Computed values

At the rev-vdW-DF2 level, atomic F adsorbed on Mo/N-terminated β-Mo2N(001) shows a shortest bond from adsorbate F to surface Mo of 1.92 Å.
According to r²SCAN+rVV10, CF₃ adsorbed on the bare (110) facet of Mo (coverage 0.89 per nm², intact) has a shortest bond from adsorbate F to surface Mo of 2.36 Å, a shortest bond from adsorbate C to surface Mo of 2.23 Å and a largest change in C-F bond length on adsorption of 0.119 Å.